[DFT-r2SCAN] Al2AsGa2In2Sb5 (space group Pm, no. 6): density ρ = 5.105 g/cm3, mean NN distance = 2.634 Å, a = 7.621 Å, b-axis lattice constant = 4.395 Å, lattice constant c = 10.75 Å, cell angle beta (conventional cell) = 90.03 deg
[DFT-PBE] monoclinic GaInO3: density ρ = 6.398 g/cm3, mean NN distance = 1.994 Å, a = 11.37 Å, b-axis lattice constant = 3.197 Å, lattice constant c = 6.874 Å, cell angle beta (conventional cell) = 104.9 deg
[DFT-PBE] V3ZnZr2 (space group R-3m, no. 166): density ρ = 6.636 g/cm3, mean NN distance = 2.715 Å, a = 5.092 Å, lattice constant c = 13.40 Å, average bond length from V to its 6 closest atoms = 2.588 Å, average bond length from Zn to its 6 closest atoms = 2.673 Å
[DFT (LDA)] B4PSb3 (space group P-43m, no. 215): density ρ = 5.813 g/cm3, mean NN distance = 2.089 Å, a = 5.007 Å, average bond length from Sb to its 4 closest atoms = 2.227 Å, average bond length from P to its 4 closest atoms = 2.006 Å
[r2SCAN+D3(BJ)] S4Se2TaY (space group Pm, no. 6): density ρ = 5.293 g/cm3, mean NN distance = 2.376 Å, a = 5.237 Å, b-axis lattice constant = 3.579 Å, lattice constant c = 9.370 Å, cell angle beta (conventional cell) = 96.69 deg
[DFT-PBE] CaMg3F8 (space group Pm-3m): density ρ = 3.235 g/cm3, mean NN distance = 2.212 Å, a = 5.143 Å, average bond length from Ca to its 8 closest atoms = 2.297 Å, average bond length from Mg to its 8 closest atoms = 2.205 Å
[DFT-PBEsol] rock-salt hafnium carbide (space group Fm-3m, no. 225): density ρ = 12.96 g/cm3, average bond length from Hf to its 6 closest atoms = 2.303 Å; vs experimental value: density 12.7 g/cm³ (cubic)
[DFT-PBE] lithium bismuthate (space group R-3, no. 148): density ρ = 6.716 g/cm3, mean NN distance = 2.116 Å, a = 5.534 Å, lattice constant c = 14.76 Å, average bond length from Bi to its 6 closest atoms = 2.151 Å
[DFT-PBE] CuRu2Sc3 (space group P-3m1, no. 164): density ρ = 6.626 g/cm3, mean NN distance = 2.777 Å, a = 4.559 Å, lattice constant c = 5.577 Å, average bond length from Ru to its 8 closest atoms = 2.786 Å, average bond length from Cu to its 8 closest atoms = 2.800 Å
[DFT-PBE] AgLi2NaS2 (space group P-4m2, no. 115): density ρ = 3.061 g/cm3, mean NN distance = 2.633 Å, average bond length from Ag to its 4 closest atoms = 2.618 Å, average bond length from Na to its 4 closest atoms = 2.663 Å
[DFT-PBEsol] ordered Sc0.5Al0.5N (space group P4/mmm, no. 123): density ρ = 4.171 g/cm3, mean NN distance = 2.147 Å, average bond length from Sc to its 6 closest atoms = 2.151 Å, average bond length from Al to its 6 closest atoms = 2.151 Å
[DFT (LDA)] Y2LuScTa4O16 (space group C2): density ρ = 8.361 g/cm3, mean NN distance = 1.952 Å, a = 7.531 Å, b-axis lattice constant = 10.65 Å, lattice constant c = 6.825 Å, cell angle beta (conventional cell) = 92.32 deg
[DFT-PBE] Ba4Hf2ZrPbO12 (space group I4/mmm): density ρ = 7.602 g/cm3, mean NN distance = 2.272 Å, a = 5.995 Å, lattice constant c = 16.98 Å, average bond length from Pb to its 6 closest atoms = 2.173 Å, average bond length from Zr to its 6 closest atoms = 2.094 Å
[DFT-PBEsol] La2Ru6SiGe3 (space group P-6m2): density ρ = 9.218 g/cm3, mean NN distance = 2.584 Å, a = 5.613 Å, lattice constant c = 7.460 Å, average bond length from Ge to its 6 closest atoms = 2.481 Å, average bond length from Si to its 6 closest atoms = 2.440 Å
[DFT-PBE] ordered Ge0.25Sn0.5Si0.25O2 (space group Imm2, no. 44): density ρ = 5.987 g/cm3, mean NN distance = 1.876 Å, a = 6.523 Å, b-axis lattice constant = 6.558 Å, lattice constant c = 6.044 Å, average bond length from Si to its 6 closest atoms = 1.859 Å
[DFT-PBEsol] Hg2S2SeZn (space group P1, no. 1): density ρ = 6.985 g/cm3, mean NN distance = 2.414 Å, a = 7.060 Å, b-axis lattice constant = 7.063 Å, lattice constant c = 7.082 Å, average bond length from Hg to its 4 closest atoms = 2.576 Å